Formula, System, Method, Remark, Initial-state Zn 1s core-level shift (CLS) from the mean Zn binding energy in the defect-free film [eV], Defect-induced initial-state shift in the Zn 1s binding energy of the same atom [eV]
amorphous InGaZnO4, "Zn atom (bonded to 4 O; 3.81 Å from the defect) at an O vacancy (charge 0; the missing O was bonded to 3 In; nearest metals In at 1.7 Å, In at 1.8 Å, In at 2.1 Å, Zn at 3.1 Å and In at 3.2 Å)", DFT-r2SCAN, not checked against measurements; a learned potential made the glass; with the core hole its sign may differ, 0.34, -0.14